First-principles data

| formula | system | theory | remark | result |
|---|---|---|---|---|
| CH2C(CH2)CO adsorbed on Ru(0001) | - | rev-vdW-DF2 | this method missed its lab check | energy of formation from CH4(g), H2O(g) and H2(g) 3.34 eV |
| adsorbed CH3C(O)CC(CH3)O on Mo(110) | - | r2SCAN+rVV10//rev-vdW-DF2 | the same calculation in rev-vdW-DF2 missed its lab check | energy of formation from CH4(g), H2O(g) and H2(g) 2.89 eV |
| interstitial O in amorphous InGaZnO4 (cooled at 270 K/ps) | at a site where it rests at charge 0 as a peroxide ion, with O bonded to Ga at 1.84 Å, Zn at 2.01 Å, and O bonded to In at 2.13 Å, Fermi level at the conduction band minimum, against ½O2 | DD-PBE0 | a learned potential made the glass; not checked against measurements, and a related check on crystals missed; one site in one model | defect formation energy E^f[X^q] for q = 0 1.08 eV; defect formation energy E^f[X^q] for q = -2 -1.75 eV |
| CN on C/Rh(111) at an C precoverage of 4.0 atoms/nm² | 1.01 nm² cell | rev-vdW-DF2 | this method missed its lab check on clean surfaces; the layer rearranges into a higher form than its reference, and a lower one may exist | energy of formation from CH4(g), NH3(g) and H2(g) 2.62 eV; E_ads − E_ads(clean surface), positive if weaker 0.41 eV |